formula & case & functional & Cu-N bond length of the newly formed bond in the product [Å] & H-O bond length of the newly formed bond in the product [Å] \\
\hline
α-cristobalite SiO2(101) with 4.9 single silanols per nm² & reaction O-Cu(acac)* + N2H4 → O-Cu(NHNH2)* + Hacac (co-reactant's ligand exchange; following O-H* + Cu(acac)2 → O-Cu(acac)* + Hacac; the grafted Cu is bonded to one O of the surface), 1.63 nm² cell & r2SCAN+rVV10 & 1.79 & 0.97 \\